First-principles data

r²SCAN+rVV10 gives a Hf atom (bonded to 4 Cl, and to 2 F of the surface) of intact adsorbed HfCl4 on non-crystalline HfO<sub>2</sub> carrying 6.7 fluorine atoms per nm² of surface (coverage 0.84 per nm²) (remark: one small patch, and a learned potential made the glass; the surface is metastable, as it has a lower form; a bond of the surface opens) a smallest bonded Hf–Cl distance of 2.32 Å, a Hf-Cl bond length (max) of 2.55 Å, a length of the shortest bond from hafnium to surface fluorine of 2.15 Å, a longest Hf–F bond length to the surface of 2.17 Å and a vertical position with respect to the top non-H surface atom prior to adsorption of 0.0 Å.